PBEsol on r2SCAN geometries gives the prismatic stacking fault on (11-20) in InP (P63mc) (with a shift of 1/2[1-101]) (remark: not checked against measurements) a fault energy of 373 mJ/m².
HSE06 on r2SCAN geometries gives the intrinsic stacking fault on (111) in a random zinc-blende Ga0.25Al0.75P alloy (without segregation) (remark: the same calculation in r2SCAN missed its lab check) a fault energy of 24.0 mJ/m².
PBEsol on r2SCAN geometries gives the I1 stacking fault on (0001) in hexagonal Si (elemental silicon) (P6₃/mmc) (remark: not checked against measurements) a fault energy of -34.9 mJ/m².
r²SCAN predicts that the antiphase boundary on (110) in cubic IrAl (Pm3̄m) (with a shift of 1/2[1-11], after sliding sideways from the ideal structure, under 2% compressive biaxial strain in the plane) (remark: this method missed its lab check) has a fault energy of 516 mJ/m².
PBEsol on r2SCAN geometries predicts that the intrinsic stacking fault on (111) in GaAs (F-43m) (with 10×10²⁰ free electrons per cm³) (remark: not checked against measurements) has a fault energy of 40.4 mJ/m².
HSE06 on r2SCAN geometries predicts that the coherent twin boundary on (111) in cubic BN (boron nitride) (F4̄3m) (a rotation twin, with 2×10²⁰ free holes per cm³) (remark: not checked against measurements; the cell has little or no gap) has a fault energy of 94.5 mJ/m².
r²SCAN predicts that the intrinsic stacking fault on (111) in cubic ZnTe (zinc telluride) (F4̄3m) (with 2×10²⁰ free electrons per cm³) (remark: not checked against measurements) has a fault energy of 23.0 mJ/m².
r2SCAN with an RPA correction gives the coherent twin boundary on (111) in cubic C (carbon) (Fd3̄m) (remark: not checked against measurements) a fault energy of 132 mJ/m².
r²SCAN gives the I2 stacking fault on (0001) in GaN (P63mc) (in a short supercell) (remark: this method missed its lab check on alloys) a fault energy of 51.5 mJ/m².
PBEsol on r2SCAN geometries predicts that the intrinsic stacking fault on (111) in cubic GaSb (gallium(III) antimonide) (F4̄3m) (in a short supercell) (remark: the same calculation in r2SCAN missed its lab check on alloys) has a fault energy of 44.7 mJ/m².
HSE06 on r2SCAN geometries predicts that the triple Shockley stacking fault (5,3) on (0001) in SiC (P63mc) (4H polytype, Zhdanov numbers counted towards the Si face) (remark: not checked against measurements) has a fault energy of 7.5 mJ/m².
LDA on r2SCAN geometries gives the coherent twin boundary on (111) in cubic Ag (metallic silver) (Fm3̄m) (under 2% tensile biaxial strain in the plane) (remark: not checked against measurements) a fault energy of 19.0 mJ/m².
PBEsol on r2SCAN geometries gives the intrinsic stacking fault on (111) in cubic InAs (indium monoarsenide) (F4̄3m) (in a short supercell) (remark: the same calculation in r2SCAN missed its lab check on alloys) a fault energy of 30.9 mJ/m².
LDA on r2SCAN geometries predicts that the coherent twin boundary on (111) in cubic Ge (germanium) (Fd3̄m) (with 2×10²⁰ free holes per cm³) (remark: not checked against measurements) has a fault energy of 31.4 mJ/m².
PBEsol on r2SCAN geometries predicts that the intrinsic stacking fault on (111) in cubic BeSe (beryllium selenide) (F4̄3m) has a fault energy of 26.6 mJ/m².
r2SCAN with an RPA correction predicts that the intrinsic stacking fault on (111) in AlN (F-43m) has a fault energy of -169 mJ/m².
PBEsol on r2SCAN geometries predicts that the extrinsic stacking fault on (0001) in Y (P63/mmc) (remark: not checked against measurements) has a fault energy of 102 mJ/m².
r2SCAN with an RPA correction gives the coherent twin boundary on (111) in cubic ZnSe (zinc monoselenide) (F4̄3m) (a rotation twin) (remark: not checked against measurements) a fault energy of 6.2 mJ/m².
PBEsol on r2SCAN geometries predicts that the I2 stacking fault on (0001) in ZnO (P63mc) (with 2×10²⁰ free electrons per cm³) (remark: not checked against measurements) has a fault energy of 51.2 mJ/m².
r²SCAN predicts that the inclusion of four cubically stacked layers on (0001) in hexagonal GaP (gallium monophosphide) (P6₃mc) (both faces together) (remark: not checked against measurements) has a fault energy of -101 mJ/m² and a fault energy before relaxation of -96.8 mJ/m².
HSE06 on r2SCAN geometries gives the I2 stacking fault on (0001) in a random wurtzite Al0.667Sc0.333N alloy (without segregation) (remark: the same calculation in r2SCAN missed its lab check; a relaxation didn't converge) a fault energy of 534 mJ/m².
PBEsol on r2SCAN geometries predicts that the antiphase boundary on (110) in cubic CdSe (cadmium(II) selenide) (F4̄3m) (after sliding sideways from the ideal structure) (remark: not checked against measurements) has a fault energy of 1296 mJ/m².
r²SCAN gives the coherent twin boundary through the cations on (111) in cubic ZrN (zirconium(III) nitride) (Fm3̄m) (remark: not checked against measurements) a fault energy of 43.8 mJ/m².
PBEsol on r2SCAN geometries predicts that the (0001) I2 stacking fault in random hcp Ru₀.₉₁₇Pt₀.₀₈₃ (without segregation) (remark: the same calculation in r2SCAN missed its lab check) has a fault energy of 511 mJ/m².
PBEsol on r2SCAN geometries gives the superlattice extrinsic stacking fault on (111) in Ni3Ga (Pm-3m) (with a shift of 1/3[-1-12] on each of two neighbouring planes) (remark: the same calculation in r2SCAN missed its lab check) a fault energy of 99.5 mJ/m².
RPBE on r2SCAN geometries predicts that the inclusion of four cubically stacked layers on (0001) in hexagonal Ti (titanium) (P6₃/mmc) (both faces together) (remark: not checked against measurements) has a fault energy of 548 mJ/m².
PBEsol on r2SCAN geometries predicts that the coherent twin boundary on (111) in ZnS (F-43m) (a rotation twin, with 2×10²⁰ free electrons per cm³) (remark: not checked against measurements) has a fault energy of 6.9 mJ/m².
HSE06 on r2SCAN geometries predicts that the intrinsic stacking fault on (111) in a random diamond-cubic Ge0.917Sn0.083 alloy (without segregation) (remark: the same calculation in r2SCAN missed its lab check; the cell has little or no gap) has a fault energy of 64.2 mJ/m².